Calculated properties

Within MACE-MPA-0 (machine-learned potential), tetragonal TiCdNa$_2$O$_4$ (I-4, #82) is found to have a lowest ω$_{opt}$(Γ) (< 0 if imaginary) of 119.2 1/cm.

Within DFT-r2SCAN, the (001) surface of Ti2MoC3 (Pnma) (13.7 Å film) is found to have a specific surface energy of 3.34 J m⁻².

The (001) surface of Cr2Fe (Fmmm) (11.9 Å film) was studied in DFT-r2SCAN (remark: doubtful: the cells may be in different spin or electronic states, so their differences needn't come from the stated change), where its specific surface energy equals 3.77 J m⁻².

A neutral missing hafnium atom (v$_{Hf}$) (14-fold site) in trigonal Hf$_6$BGe$_2$ (P31m, #157) (27-site supercell, all Δμ = 0 relative to the elemental phases) was studied in DFT-HSE06 (remark: doubtful: it includes the strain energy of another functional's geometry), where its defect formation enthalpy ΔH$_f$ equals 4.18 eV.